DFT results

Calculations on Rb3Sb2Br9 in P-3m1 with r2SCAN+rVV10 yield a density ρ of 4.07 g/cc, a ΔE vs. competing phases of 14 meV/atom and a cohesive energy of 2.80 eV atom⁻¹.
With DFT-r2SCAN, we obtain for CoCs2S3 in C2/m a net magnetic moment μ of 0.00 Bohr magnetons per atom.